We ran HSE06 on r2SCAN+rVV10 geometries on HfS2 (P-3m1) with Br on 2.08% of the S sites (6.2×10²⁰ cm⁻³) (bulk layered crystal, periodic array of neutral dopants, at the undoped r2SCAN+rVV10 lattice, no spin-orbit coupling) (remark: not checked against measurements) and found that its band velocity at the Fermi surface normalized to the undoped band's (corrected for the dopant array's band folding) is 0.99, its Bloch character of the unfolded band at the Fermi energy is 84 %, its Br band character at EF is 0.2 % and its fraction of the band on the replaced host atom prior to doping, at the Fermi surface is 0.4 %.
When GaAlAs2 (P-4m2) with a substitutional S concentration of 6.8×10²⁰/cm³ (3.12% of As lattice sites) (non-SOC calculation, ordered alloy host at its undoped r2SCAN lattice constants, periodic neutral impurity array) is calculated with LAK on r2SCAN geometries (remark: not checked against measurements), the band velocity at the Fermi surface normalized to the undoped band's (corrected for the dopant array's band folding) is 0.98, the Bloch character of the unfolded band at the Fermi energy is 89 %, the S band character at EF is 3.7 % and the fraction of the band on the replaced host atom prior to doping, at the Fermi surface is 1.1 %.
When α-Ga2O3 (R-3c) with In on 6.25% of the Ga sites (2.6×10²¹ cm⁻³) (periodic array of neutral dopants, at the undoped r2SCAN lattice, no spin-orbit coupling) is calculated with TASK on r2SCAN geometries (remark: not checked against measurements), the relative conduction band velocity at EF assuming one electron per dopant (doped over undoped, with the dopant-array band-folding correction) is 1, the retained spectral weight (unfolded conduction band, at the level for 1 electron/dopant) is 98 %, the relative In weight in conduction-band states at the one-electron-per-dopant filling level is 5.0 % and the pre-doping CB weight on the replaced atom at EF for 1 e⁻ per dopant is 3.3 %.
When the F-43m InSb host with zinc incorporated at 3.12% of the indium lattice positions (4.5×10²⁰ cm⁻³) (regular array of uncharged dopant atoms, r2SCAN+rVV10-optimized cell of the undoped host, spin-orbit effects omitted) is calculated with LAK on r2SCAN geometries (remark: not checked against measurements), the band velocity at the Fermi surface normalized to the undoped band's (corrected for the dopant array's band folding) is 0.99, the Bloch character of the unfolded band at the Fermi energy is 99 %, the Zn band character at EF is 1.0 % and the fraction of the band on the replaced host atom prior to doping, at the Fermi surface is 0.7 %.
When 2H-MoS2 (space group P63/mmc) with Re replacing 4.17% of the Mo atoms (7.7×10²⁰ cm⁻³) (non-SOC calculation, bulk layered phase, ordered array of charge-neutral dopants, undoped lattice constants from r2SCAN+rVV10) is calculated with HSE06 on r2SCAN+rVV10 geometries (remark: not checked against measurements), the band velocity at the Fermi surface normalized to the undoped band's (corrected for the dopant array's band folding) is 0.99, the Bloch character of the unfolded band at the Fermi energy is 92 %, the Re band character at EF is 2.2 % and the fraction of the band on the replaced host atom prior to doping, at the Fermi surface is 2.9 %.
When the F-43m GaP host with zinc incorporated at 3.12% of the gallium lattice positions (7.7×10²⁰ cm⁻³) (periodic neutral impurities, r2SCAN lattice of the undoped host, spin-orbit coupling neglected) is calculated with TASK on r2SCAN geometries (remark: not checked against measurements), the band velocity at the Fermi surface normalized to the undoped band's (corrected for the dopant array's band folding) is 0.99, the Bloch character of the unfolded band at the Fermi energy is 94 %, the Zn band character at EF is 2.9 % and the fraction of the band on the replaced host atom prior to doping, at the Fermi surface is 0.8 %.
We ran r2SCAN meta-GGA on cubic SrTiO3 (Pm-3m) with Nb on 6.25% of the Ti sites (1.0×10²¹ cm⁻³) (periodic array of neutral dopants, at the undoped r2SCAN lattice, no spin-orbit coupling) (remark: not checked against measurements; forms that distort the whole host were lower) and found that its band velocity at the Fermi surface normalized to the undoped band's (corrected for the dopant array's band folding) is 1.03, its Bloch character of the unfolded band at the Fermi energy is 97 %, its Nb band character at EF is 5.0 % and its fraction of the band on the replaced host atom prior to doping, at the Fermi surface is 6.1 %.
We ran r2SCAN meta-GGA on 3C-SiC (F-43m) with Ti on 6.25% of the Si sites (3.0×10²¹ cm⁻³) (periodic array of neutral dopants, at the undoped r2SCAN lattice, no spin-orbit coupling) (remark: not checked against measurements) and found that its relative conduction band velocity at EF assuming one electron per dopant (doped over undoped, with the dopant-array band-folding correction) is 0.80, its retained spectral weight (unfolded conduction band, at the level for 1 electron/dopant) is 66 %, its relative Ti weight in conduction-band states at the one-electron-per-dopant filling level is 37 % and its pre-doping CB weight on the replaced atom at EF for 1 e⁻ per dopant is 4.7 %.
When Ta_Ge-doped rutile-type GeO2 (P42/mnm) at 6.25% Ge-site occupancy (2.2×10^21 cm^-3) (periodic neutral impurities, r2SCAN lattice of the undoped host, spin-orbit coupling neglected) is calculated with HSE06 on r2SCAN geometries (remark: not checked against measurements), the relative conduction band velocity at EF assuming one electron per dopant (doped over undoped, with the dopant-array band-folding correction) is 0.98, the retained spectral weight (unfolded conduction band, at the level for 1 electron/dopant) is 91 %, the relative Ta weight in conduction-band states at the one-electron-per-dopant filling level is 1.2 % and the pre-doping CB weight on the replaced atom at EF for 1 e⁻ per dopant is 3.4 %.
We ran TASK on r2SCAN geometries on crystalline InGaZnO4 (R3m) containing 4.9×10²⁰ cm⁻³ of substitutional Sb on 4% of the In positions (Ga and Zn on separate crystal planes, periodically arranged neutral dopants, cell fixed to the undoped r2SCAN one, spin-orbit interaction omitted) (remark: not checked against measurements) and found that its relative conduction band velocity at EF assuming one electron per dopant (doped over undoped, with the dopant-array band-folding correction) is 0.98, its retained spectral weight (unfolded conduction band, at the level for 1 electron/dopant) is 88 %, its relative Sb weight in conduction-band states at the one-electron-per-dopant filling level is 2.0 % and its pre-doping CB weight on the replaced atom at EF for 1 e⁻ per dopant is 1.1 %.
When Si3Ge (P-4m2) with a substitutional Pb concentration of 3.8×10²⁰/cm³ (1.04% of Si lattice sites) (ordered alloy, periodic neutral dopants, site beside 2 Si and 2 Ge, undoped r2SCAN lattice, site symmetry mm2, no SOC) is calculated with TASK on r2SCAN geometries (remark: not checked against measurements; another form is close in energy, and other methods may prefer it), the relative conduction band velocity at EF assuming one electron per dopant (doped over undoped, with the dopant-array band-folding correction) is 0.99, the retained spectral weight (unfolded conduction band, at the level for 1 electron/dopant) is 98 %, the relative Pb weight in conduction-band states at the one-electron-per-dopant filling level is 0.7 % and the pre-doping CB weight on the replaced atom at EF for 1 e⁻ per dopant is 0.7 %.
When phosphorus-doped P6₃mc GaN with 1.39% substitution on the nitrogen sublattice (6.1×10²⁰ dopant atoms/cm³) (periodic neutral impurities, r2SCAN lattice of the undoped host, spin-orbit coupling neglected) is calculated with LAK on r2SCAN geometries (remark: not checked against measurements), the relative conduction band velocity at EF assuming one electron per dopant (doped over undoped, with the dopant-array band-folding correction) is 0.99, the retained spectral weight (unfolded conduction band, at the level for 1 electron/dopant) is 98 %, the relative P weight in conduction-band states at the one-electron-per-dopant filling level is 0.5 % and the pre-doping CB weight on the replaced atom at EF for 1 e⁻ per dopant is 0.9 %.